tetragonal intermetallic La<sub>2</sub>Pd<sub>2</sub>In in #127 / DFT (r2SCAN) / net spin moment 0.00 μB/atom
monoclinic Sn<sub>2</sub>P<sub>2</sub>Se<sub>6</sub> in #7 / r2SCAN+rVV10 / net spin moment 0.00 μB/atom
tetragonal Cs<sub>3</sub>MgH<sub>5</sub> (cesium magnesium hydride) in #123 / DFT (r2SCAN) / net spin moment 0.00 μB/atom
cubic intermetallic Zr<sub>2</sub>CoNi in #225 / DFT (r2SCAN) / net spin moment 0.04 μB/atom
Cs2YbI2Br2 in I4/mmm / r2SCAN+rVV10 / net spin moment 0.00 μB/atom
trigonal KScSeS in #156 / r2SCAN+rVV10 / net spin moment 0.00 μB/atom
Mg6TlIn2 in P-62m / DFT (r2SCAN) / net spin moment 0.00 μB/atom
Ta3BeB5 in R32 / DFT (r2SCAN) / net spin moment 0.00 μB/atom
orthorhombic AgSe<sub>3</sub>I in #53 / r2SCAN+rVV10 / net spin moment 0.00 μB/atom
orthorhombic La<sub>2</sub>ZrSe<sub>5</sub> (lanthanum zirconium selenide) in #62 / DFT (r2SCAN) / net spin moment 0.00 μB/atom
trigonal LiYTe<sub>2</sub> (lithium yttrium telluride) in #156 / r2SCAN+rVV10 / net spin moment 0.00 μB/atom
trigonal LuCuS<sub>2</sub> (lutetium copper sulfide) in #156 / DFT (r2SCAN) / net spin moment 0.00 μB/atom
tetragonal Tl<sub>4</sub>SiO<sub>4</sub> in #82 / DFT (r2SCAN) / net spin moment 0.00 μB/atom
trigonal CsLa<sub>2</sub>H<sub>2</sub>S<sub>2</sub> in #164 / DFT (r2SCAN) / net spin moment 0.00 μB/atom
monoclinic NaAgO<sub>2</sub> (sodium silver oxide) in #12 / DFT (r2SCAN) / net spin moment 0.00 μB/atom
cubic Hg<sub>3</sub>S<sub>2</sub>F<sub>2</sub> in #199 / DFT (r2SCAN) / net spin moment 0.00 μB/atom